Formula, Functional, Remark, Result
cross-layer S_SeV_Se complex in suspended monolayer 2H-WSe2, r²SCAN+rVV10, "a lower bound, as the guest's own compounds aren't counted; not checked against measurements", "formation energy when neutral (W-rich, with S from α-S) 0.74 eV; formation energy when neutral (Se-rich, with S from α-S) 2.36 eV"
W_Se defect in a free-standing 2H-MoSe2 monolayer, rev-vdW-DF2, "a lower bound, as the guest's own compounds aren't counted; not checked against measurements", "formation energy when neutral (Mo-rich, with W from bcc W) 4.94 eV; formation energy when neutral (Se-rich, with W from bcc W) 5.86 eV"
Pb on Ga's site in free-standing monolayer GaSe, r²SCAN+rVV10, not checked against measurements, formation energy when neutral (from fcc Pb and solid Ga) 1.91 eV
CH on Se's site in free-standing monolayer PdSe2 (pentagonal), r²SCAN+rVV10, not checked against measurements, "formation energy when neutral (from graphite, H2 gas and solid Se) 2.93 eV"
"MoS2 (2H, freestanding monolayer, 2% biaxial compression) with Ti in place of one Mo atom", rev-vdW-DF2, not checked against measurements, formation energy when neutral (from hcp Ti and bcc Mo) 0.21 eV
substitutional fluorine on the sulfur sublattice of an unsupported 2H-WS2 monolayer at 2% tensile biaxial strain, HSE06, "a lower bound, as the guest's own compounds aren't counted; not checked against measurements", "formation energy when neutral (W-rich, with F from F2 gas) -1.21 eV; formation energy when neutral (S-rich, with F from F2 gas) 0.14 eV"
vanadium on Ti's site in free-standing monolayer TiS3, HSE06, a hybrid suits the metal reservoir poorly; not checked against measurements, formation energy when neutral (from bcc V and hcp Ti) 1.15 eV
Nb_Te defect in a free-standing 2H-MoTe2 monolayer, HSE06, not checked against measurements, formation energy when neutral (from bcc Nb and solid Te) 3.10 eV
Co adatom on freestanding monolayer 1T-SnS2, r²SCAN+rVV10, "the adatom has sunk in, nearly as a split interstitial; not checked against measurements", formation energy when neutral (from hcp Co) 0.90 eV
In_Se in free-standing monolayer 1T-PtSe2, rev-vdW-DF2, depends on the cell's size; not checked against measurements, formation energy when neutral (from solid In and solid Se) 1.57 eV
Sb on S's site in free-standing monolayer 1T-PtS2, HSE06, a hybrid suits the metal reservoir poorly; not checked against measurements, formation energy when neutral (from solid Sb and α-S) 1.41 eV
Ag adatom defect in free-standing monolayer InSe, HSE06, not checked against measurements, formation energy when neutral (from fcc Ag) 1.86 eV
adatom of Cl on free-standing monolayer ZrNCl (β), r²SCAN+rVV10, not checked against measurements, formation energy when neutral (from Cl2 gas) 1.04 eV
Sb on Se's site in free-standing monolayer 1T-ZrSe2, r²SCAN+rVV10, "a lower bound, as the guest's own compounds aren't counted; not checked against measurements", "formation energy when neutral (Zr-rich, with Sb from solid Sb) 0.66 eV; formation energy when neutral (Se-rich, with Sb from solid Sb) 2.91 eV"
OH on Sb's site in free-standing monolayer antimonene (buckled honeycomb), rev-vdW-DF2, depends on the cell's size; not checked against measurements, "formation energy when neutral (from O2 gas, H2 gas and solid Sb) -1.23 eV; formation energy when neutral (with Sb from the monolayer itself and the rest from the elements) -1.03 eV"
vacancy of B beside O on N's site in free-standing monolayer h-BN, r²SCAN+rVV10, "a lower bound, as the guest's own compounds aren't counted; not checked against measurements", "formation energy when neutral (B-rich, with O from O2 gas) 2.62 eV; formation energy when neutral (N-rich, with O from O2 gas) 2.62 eV"